When Zn substituting for Co in NbRhCo4 [F-43m] (1 in 16) is calculated with PBEsol+DMFT, the largest lasting moment of a d shell in the paramagnet is 0.632 μB and the largest instantaneous moment of a d shell is 1.753 μB.
When Sn substituting for In in Mg2Ag2In [P4/mbm] (1 in 6) is calculated with MS-B86bl (remark: doubtful), the density of states within about 0.4 eV of the Fermi level is 0.269 states/eV per atom.
When a P_Se center (site 1 of 4) in 4H-NbSe2 (on 1 of 24 sublattice sites) is calculated with rev-vdW-DF2, the substitution energy is 1.31 eV.
We ran PET-OMAD-S (machine-learned potential) on half-Heusler LiMgBi and found that its volume is 25.6 Å³ per atom.